Ni2In3 [P-3m1]
functional: RPBE
hydrogen adsorption energy calculated with the RPBE functional: -0.20 eV
RPBE adsorption energy of OH: 0.20 eV
RPBE ΔΔE_ads (H − OH): -0.40 eV

ordered HfTe0.5Se1.5 [P-3m1, no. 164]
functional: HSE
calculated min. direct gap: 0.65 eV
calculated electronic band gap Eg with SOC included: 0.27 eV

CsCuHfTeS2 [Cmcm, no. 63]
functional: r²SCAN+rVV10
V/N: 27.2 Å³/atom

NaCu6O8 [Pmn2_1, no. 31]
functional: r²SCAN
V/N: 11.2 Å³/atom

TaOsIrZn [P4_2/mmc, no. 131]
functional: r²SCAN
formation energy per atom: -0.45 eV/atom

Na4TeO5(11-1) surface [P-1, no. 2]
functional: r²SCAN+rVV10
γ_surf: 0.76 J m-2

InGa6TcSi8O28 [P1]
functional: r²SCAN
remark: the magnetic order is undecided
net spin moment: 0.05 μ_B/atom

Y3MgONSe3 [P2_1/m, no. 11]
functional: r²SCAN+rVV10
net spin moment: 0.00 μ_B/atom

Gd2MgSiO6 [P2_1/c, no. 14]
functional: r²SCAN
V/N: 10.5 Å³/atom

Ti2Os3As [P-3m1, no. 164]
functional: r²SCAN
theoretical density: 14.22 g/cm^3
energy relative to competing phases: 247 meV/atom
cohesive energy per atom: 6.47 eV/atom
total density of states (TDOS) at EF: 0.41 per eV per atom

beryllium silicon nitride [P-4m2, no. 115], start: r²SCAN, carriers: electrons
functional: G0W0 from r²SCAN, with spin-orbit coupling where it matters, averaged at 300 K, over all directions
mean effective mass of conduction electrons from one-shot GW: 0.37 mₑ

AlCr2O5(110) surface [Cmcm, no. 63]
functional: r²SCAN
γ_surf: 1.02 J m-2

Sr8Ca7AgO16 [C2/m, no. 12]
functional: r²SCAN0
calculated energy gap: 2.67 eV

C15 HfW2(311) surface
functional: GGA-PBEsol
γ_surf: 3.27 J m-2

Nb6PdZn [Pm-3, no. 200]
functional: r²SCAN+rVV10
remark: the magnetic order is undecided
largest local moment: 0.10 μB
net magnetization: 0.09 T
modulus of the electron spin polarization P(EF): 17 %
energy advantage of parallel spin alignment over the best alternative arrangement: 1 meV per magnetic atom

NiAs-type manganese monoarsenide(10-12) surface
functional: r²SCAN
vacuum work function: 4.43 eV